Calculated properties

Zn2InSbO6 (R3) | r2SCAN | vibrational free energy (50 K): 64 meV/atom | vibrational free energy (100 K): 62 meV/atom | vibrational free energy (200 K): 53 meV/atom | vibrational free energy (298 K): 35 meV/atom | vibrational free energy (600 K): -54 meV/atom | vibrational free energy (1000 K): -228 meV/atom
Cu2BeGeS4 (I-42m) | r2SCAN | specific heat at 300 K: 0.519 J/(g K)
BaGa2H2 (P-3m1) | HSE06+SOC | undoped conductivity over relaxation time (a, 300 K): 20 ×10¹⁸ per Ω m s | undoped conductivity over relaxation time (a, 600 K): 23 ×10¹⁸ per Ω m s | undoped conductivity over relaxation time (a, 900 K): 27 ×10¹⁸ per Ω m s | undoped conductivity over relaxation time (c, 300 K): 13 ×10¹⁸ per Ω m s | undoped conductivity over relaxation time (c, 600 K): 14 ×10¹⁸ per Ω m s | undoped conductivity over relaxation time (c, 900 K): 17 ×10¹⁸ per Ω m s
BaCu3InS4 (Ama2) | r2SCAN | static dielectric constant: 13.2